DFT results

HfTaRe₂ (space group #225) | r2SCAN | volume: 16.7 Å³/atom
Sc4Cu2In5 (space group P2/m) | r2SCAN | energy of formation: -0.44 eV/atom
TiAlN₂ (001) [rock salt (100)] with a WC (10-10) overlayer | r2SCAN+rVV10 | work of separation: 4.00 J/m² | shortest distance across: 2.00 Å | contact potential: 2.82 eV
Fm-3m PbSe(110) on P2/c InNbO4(110) | r2SCAN+rVV10 with HSE06 band edges | valence offset (film less substrate): 3.29 eV | conduction offset (film less substrate): -1.27 eV
R3m BaTiO3(11-20) on F-43m CdS(110) | r2SCAN+rVV10 with HSE06 band edges | valence offset (film less substrate): -1.11 eV | conduction offset (film less substrate): 0.443 eV
P41212 Ti5Si4(101) on Fm-3m Ir(110) | r2SCAN+rVV10 | work of separation: 5.79 J/m² | shortest distance across: 2.31 Å | contact potential: -0.581 eV
LaRh (010) with a Pd (110) overlayer | r2SCAN+rVV10 | work of separation: 3.66 J/m² | shortest distance across: 2.71 Å | contact potential: 1.98 eV
ZrRu (110)/KErS₂ (10-14) contact, coincidence cell 2 | r2SCAN+rVV10 with HSE06 band edges (remark: this method failed a lab check: a barrier's change between two metals on one substrate; 4f levels left out) | electron barrier: 0.166 eV | hole barrier: 3.03 eV
WSe₂ (0001) with a Cu₂O (111) overlayer | r2SCAN+rVV10 | work of separation: 0.463 J/m² | shortest distance across: 2.70 Å | interface dipole: 0.623 eV
BeY on amorphous SiO2 | r2SCAN (remark: a learned potential made the glass) | effective work function: 3.27 eV | work function of the parted electrode: 2.94 eV | unrelaxed work of separation: 3.19 J/m²
R-3m Bi2Te2Se(0001) on Fd-3m Si(111), fit 3 | r2SCAN+rVV10 with HSE06 band edges | valence offset (film less substrate): -0.356 eV | conduction offset (film less substrate): -1.18 eV
Hf on Cd2SeTe(001) | r2SCAN | interface energy: -0.313 J/m²